Simulation summary

We ran ωB97M-V//ωB97X-D3(BJ) on the gas-phase dissociation NiCl2(C2H4)⁻ → NiCl2⁻ + C2H4 (remark: not checked against measurements) and found that its dissociation energy at 0 K is 0.43 eV.
When loss of CF₃ from gas-phase CF₃SO₃H⁺ to form SO₂(OH)⁺ (parent molecule: trifluoromethanesulfonic acid) is calculated with ωB97M-V//ωB97X-D3(BJ) (remark: not checked against measurements), the dissociation energy at 0 K is 1.02 eV.
When the gas-phase dissociation GaMeBr⁺ → GaMe⁺ + Br is calculated with ωB97M-V//ωB97X-D3(BJ) (remark: not checked against measurements), the dissociation energy at 0 K is 3.21 eV.
We ran ωB97M-V//ωB97X-D3(BJ) on the gas-phase dissociation MgEt(OH)⁺ → Mg(OH) + C2H5⁺ (remark: not checked against measurements) and found that its dissociation energy at 0 K is 2.21 eV.